Computed values

We ran LDA on Al$_{6}$AuSr (P4/mmm, #123) and found that its V/N is 19.7 Å3/atom.
We ran HSE06 on CrTeBr (P$\bar{1}$, #2) and found that its calculated electronic band gap is 0.79 eV.
We ran PET-OMat-S (machine-learned potential) on the neutral $\mathrm{V_{Rb}}$ defect in GaRbP (C2/m, #12) (36-atom simulation cell, with respect to the elemental phases) and found that its defect formation enthalpy ΔH$_{f}$ is 0.62 eV.
We ran rVV10+SOC on the $\mathrm{As_{Ta}}$ defect in 2H-tantalum diselenide (1 in every 8 substituted) and found that its near-Fermi-level density of states (DOS, window half-width ≈ 0.4 eV) is 0.584 states/eV per atom.